DFT results

compound; space group; case; method; remark; result
diamond cubic Si; -; Br substitutional (Br_Si), charge state +2, 1 unpaired electron, free-carrier scattering neglected; r²SCAN + T-matrix and Boltzmann transport; "this method missed its lab check on dopants that give free carriers; leaves out scattering by the defect's spin or reorientation; rough, as an atom is too loosely held to be harmonic"; "defect density required to reduce the lattice thermal conductivity by 10% at 300 K 1.7e+18 cm^-3; defect density required to reduce the lattice thermal conductivity by 50% at 300 K 3.7e+19 cm^-3"
zinc-blende ZnSe; F-43m; Al on Zn's site, charge +1, no free-carrier scattering; r²SCAN + T-matrix and Boltzmann transport; "this method missed its lab check on dopants that give free carriers; the defect's scattering is probably a little low"; defect density required to reduce the lattice thermal conductivity by 10% at 300 K 7.4e+19 cm^-3